{"compound": "GaAs", "space_group": "F-43m", "system": "ordered alloy with Si on 1 of 8 Ga sites, neutral Ga7SiAs8 cell of symmetry F-43m, in tension along [111], other stresses relaxed", "method": "r2SCAN", "d(Ga–As) of the most stretched bond at tensile strain ε = 0% [angstrom]": 2.457, "d(Ga–As) of the most stretched bond at tensile strain ε = 1% [angstrom]": 2.471, "d(Ga–As) of the most stretched bond at tensile strain ε = 2.5% [angstrom]": 2.495, "d(Ga–As) of the most stretched bond at tensile strain ε = 5% [angstrom]": 2.540, "d(Ga–As) of the most stretched bond at tensile strain ε = 7.5% [angstrom]": 2.594, "d(Ga–As) of the most stretched bond at tensile strain ε = 10% [angstrom]": 2.655}